Calculated properties

[r2SCAN] orthorhombic SiO2 (silicon dioxide) (Ima2, no. 46): E_form = -3.0 eV atom⁻¹; vs measured: SiO2 (quartz, P3121): formation enthalpy -914.4 kJ/mol (298 K)
[PBE] CrHS2 (R3m): E_form = -0.5 eV atom⁻¹
[r2SCAN] Ce2ThN (P4/nmm): mass per unit volume = 9.63 g cm⁻³, decomposition energy (negative if stable) = 76 meV atom⁻¹, cohesive energy per atom = 5.46 eV atom⁻¹, density of states at the Fermi level = 1.40 per eV per atom
[r2SCAN+rVV10] HgAl2Te4 (C2/m): magnetic moment = 0.0 μB/atom
[HSE06] rhombohedral LiAcTeF2 (R3m, no. 160): E_form = -3.0 eV atom⁻¹
[r2SCAN] RbAu3Sn2 (P-1): mass per unit volume = 8.75 g cm⁻³, cohesive energy per atom = 3.15 eV atom⁻¹, density of states at the Fermi level = 0.34 per eV per atom
[PBE] cubic V3P (Pm-3n, no. 223): bulk modulus K = 212 GPa
[PBE] oP10-chromium tetraboride: E_form = -0.3 eV atom⁻¹
[HSE06] tetragonal Cs4Sn3Br12 (P4/m, no. 83): theoretical band gap Eg = 0.0 eV
[r2SCAN] monoclinic Rb2CuCl6 (C2/c, no. 15): max. atomic moment = 0.57 μ_B, saturation magnetic polarisation Js = 0.00 T, energy of the lowest non-ferromagnetic order relative to the ferromagnetic state = -1 meV per magnetic atom
[r2SCAN+rVV10] orthorhombic K2Cd3Te4 (Ibam, no. 72): average volume per atom = 35 Å^3/atom
[r2SCAN+rVV10] monoclinic Ba2V3O9 (P2_1, no. 4): E_form = -3.0 eV atom⁻¹
[HSE06] tetragonal Ba3CdHf4O12 (I4/mmm, no. 139): theoretical band gap Eg = 4.6 eV
[r2SCAN] rhombohedral K4MgTe3O12 (R-3m, no. 166): E_form = -1.5 eV atom⁻¹
[r2SCAN+rVV10] monoclinic Ra2OI2 (Cm, no. 8): mass per unit volume = 6.34 g cm⁻³, cohesive energy per atom = 4.11 eV atom⁻¹
[r2SCAN] tetragonal Na2ZnCl4 (sodium tetrachlorozincate) (I-42m, no. 121): average volume per atom = 31 Å^3/atom